crystal	symmetry	case	method	remark	result
HfZrO4	Pc	Al on Hf's site next to Y on Hf's site, polar orthorhombic phase, Hf and Zr in alternate (001) planes, charge -1, spin 1/2, about C1 symmetry, nucleus: Hf with 7 O at 2.06 to 2.22 Å, 3.63 Å from the atom with the most spin	PBEsol on HSE06 geometries	this charge is never the stable one	net spin within the atom's Voronoi cell 0.000 electrons
4H-silicon carbide	#186	defect pair of vanadium at the silicon position and the carbon self-interstitial, 4H polytype, charge 0, spin 1/2, on the quasi-cubic site of Si, about Cs symmetry, nucleus: C with 1 C at 1.34 Å, 2 Si at 1.85 Å and 1 V at 2.04 Å, 2.04 Å from the atom with the most spin	r2SCAN on HSE06 geometries	-	net spin within the atom's Voronoi cell 0.034 electrons
alpha-gallium(III) nitride	-	nearest-neighbor Fe_Ga–Nᵢ pair, charge +2, spin 2, about C1 symmetry, nucleus: Ga with 4 N at 1.94 to 1.97 Å, 3.26 Å from the atom with the most spin	DFT-HSE06	may be spin-contaminated	net spin within the atom's Voronoi cell 0.010 electrons; l = 0 projected spin population in the atom's PAW sphere 0.002 electrons; spin-up minus spin-down p occupation in the atom's PAW sphere 0.006 electrons; d contribution to the site's PAW-sphere spin magnetisation 0.003 electrons
hexagonal La2O3	P-3m1	Sb on La's site, charge +1, spin 1/2, about C3v symmetry, nucleus: La with 7 O at 2.38 to 2.78 Å, 5.3 Å from the atom with the most spin, mean of 3 alike	PBEsol on HSE06 geometries	this charge is never the stable one	net spin within the atom's Voronoi cell 0.001 electrons
InGaZnO4	P2/m	Ga on Zn's site next to Li on Zn's site, Ga and Zn ordered in rows, charge +1, spin 1/2, about C1 symmetry, nucleus: Ga with 5 O at 1.87 to 2.12 Å, 1.92 Å from the atom with the most spin	DD-PBE0 on HSE06 geometries	-	net spin within the atom's Voronoi cell -0.011 electrons
monoclinic hafnia	-	nearest-neighbor F_O–Nb_Hf pair, charge 0, spin 1, on the O site with 3 Hf at a mean 2.08 Å, about C1 symmetry, nucleus: Nb with 6 O at 2.09 to 2.27 Å and 1 F at 2.22 Å, part of the defect and with the most spin	PBEsol on HSE06 geometries	-	net spin within the atom's Voronoi cell 1.365 electrons
silicon-I	-	nearest-neighbor Au_Si–In_Si pair, charge +1, spin 1/2, about Cs symmetry, nucleus: Si with 3 Si at 2.33 to 2.35 Å and 1 In at 2.54 Å, 6.27 Å from the atom with the most spin	DD-PBE0 on HSE06 geometries	-	net spin within the atom's Voronoi cell 0.049 electrons
alpha-aluminum oxide	-	Ruᵢ center, charge +3, spin 1/2, about C1 symmetry, nucleus: Ru with 6 O at 1.93 to 2.07 Å and 1 Al at 2.26 Å, part of the defect and with the most spin	r2SCAN on HSE06 geometries	-	net spin within the atom's Voronoi cell 0.781 electrons
monoclinic zirconium dioxide	#14	nearest-neighbor La_Zr–Hᵢ pair, charge -1, spin 1/2, about C1 symmetry, nucleus: Zr with 7 O at 2.04 to 2.26 Å, 3.34 Å from the atom with the most spin	r2SCAN on HSE06 geometries	this charge is never the stable one	net spin within the atom's Voronoi cell 0.055 electrons
beta-Ga2O3	C2/m	C on O's site next to Sn on Ga's site, charge 0, spin 1/2, on the Ga site with 6 O at a mean 2.00 Å and the O site with 3 Ga at a mean 1.87 Å, about Cs symmetry, nucleus: Sn with 1 C at 2.01 Å and 5 O at 2.05 to 2.18 Å, part of the defect, 2.01 Å from the atom with the most spin	PBEsol on HSE06 geometries	this charge is never the stable one	net spin within the atom's Voronoi cell 0.010 electrons
zircon-type hafnium orthosilicate	-	nearest-neighbor Ti_Hf–Y_Hf pair, charge 0, spin 1/2, about C1 symmetry, nucleus: Hf with 8 O at 2.08 to 2.69 Å, 4.74 Å from the atom with the most spin	r2SCAN on HSE06 geometries	-	net spin within the atom's Voronoi cell 0.000 electrons
beta-silicon nitride	#176	nearest-neighbor C_Si–Hf_Si pair, charge +1, spin 1/2, about C1 symmetry, nucleus: Si with 4 N at 1.73 Å, 1.73 Å from the atom with the most spin	r2SCAN on HSE06 geometries	-	net spin within the atom's Voronoi cell 0.005 electrons